DFT results

1. Co4Ga3Ge (space group R3), substitutional antimony on the germanium site (SbGe), 1 of 4 replaced: r2SCAN+rVV10 N(E) within ~0.4 eV of E_F 0.525 states/eV per atom, spin polarisation of the electronic states near the Fermi level -53.83 %, cell spin magnetic moment 12.9 μB, maximum spin magnetic moment on a single atom 1.148 μB
2. Mg2RhSn (space group P63/mmc), substitutional palladium on the rhodium site (PdRh), 1 of 8 replaced: GGA-PBEsol N(E) within ~0.4 eV of E_F 0.354 states/eV per atom
3. B2 TiCo, substitutional silver on the titanium site (AgTi), x_Ag = 25%: PBEsol+SOC N(E) within ~0.4 eV of E_F 0.862 states/eV per atom, cell spin magnetic moment 0.003 μB, maximum spin magnetic moment on a single atom 0.002 μB
4. Ag8PdZnAl2 (space group Cm), two dopants in close proximity: HSE N(E) within ~0.4 eV of E_F 0.252 states/eV per atom
5. Ca2MgCu4Si3 (space group P-4m2): r2SCAN+SOC N(E) within ~0.4 eV of E_F 0.366 states/eV per atom
6. LaAu4AgGa2 (space group R-3m), Li substituting for Ag, 1 in 4: HSE (remark: doubtful) N(E) within ~0.4 eV of E_F 0.294 states/eV per atom
7. ScHfPtPd (space group F-43m), neutral hafnium vacancy (VHf), supercell size: 32 atoms: HSE N(E) within ~0.4 eV of E_F 0.477 states/eV per atom
8. GdCoC (space group P42/mmc), substitutional yttrium on the gadolinium site (YGd), x_Y = 25%: optB86b-vdW+U N(E) within ~0.4 eV of E_F 0.717 states/eV per atom, spin polarisation of the electronic states near the Fermi level 17.48 %, cell spin magnetic moment 20.43 μB, maximum spin magnetic moment on a single atom 6.890 μB
9. Ag8Sn3 (space group C2/m), substitutional antimony on the tin site (SbSn) (next to 11 Ag and 1 Sn), 1 of 9 replaced: GGA-PBEsol N(E) within ~0.4 eV of E_F 0.314 states/eV per atom
10. Nb3Rh (space group Pm-3n), substitutional lead on the rhodium site (PbRh), 1 of 8 replaced: OFR2 N(E) within ~0.4 eV of E_F 0.943 states/eV per atom
11. Mg7CuSi4 (space group P-1), close pair: HSE N(E) within ~0.4 eV of E_F 0.214 states/eV per atom
12. Nb4InTe4Se4 (space group F-43m), neutral niobium vacancy (VNb), supercell size: 52 atoms: HSE (remark: doubtful: the cells may differ in a second way, such as a distortion that only some of them made, so their differences needn't come from the stated change) N(E) within ~0.4 eV of E_F 0.354 states/eV per atom
13. NbRhCo2 (space group P4/mmm), neutral niobium-on-rhodium antisite defect (NbRh), supercell size: 32 atoms: HSE N(E) within ~0.4 eV of E_F 0.429 states/eV per atom
14. Y4SiSb2 (space group I-42d): GGA-PBEsol N(E) within ~0.4 eV of E_F 0.779 states/eV per atom
15. C15 TiCo2, substitutional gallium on the cobalt site (GaCo), x_Ga = 25%: AM05 (remark: doubtful: the average over energy may be far from the value at the Fermi level itself, and can even change the other way) N(E) within ~0.4 eV of E_F 1.276 states/eV per atom
16. LaIr2GaGe (space group P4/nmm): r²SCAN N(E) within ~0.4 eV of E_F 0.540 states/eV per atom